Simulation summary

| formula | case | functional | remark | ¹¹⁵In quadrupolar coupling constant C_Q [MHz] |
|---|---|---|---|---|
| low-density amorphous InGaZnO₄ (5.53 g/cm³) | In atom (bonded to 4 O; 3.44 Å from the defect) at an O vacancy holding two H (charge +2; as one H on metal and a hydroxyl; the missing O was bonded to 1 In, 1 Ga and 1 Zn; nearest metals Zn at 1.9 Å, In at 2.1 Å, Ga at 2.7 Å, Zn at 3.4 Å and Zn at 3.4 Å) | LAK on r2SCAN geometries | such values missed their lab check, which had only other elements; a learned potential made the glass | 317 |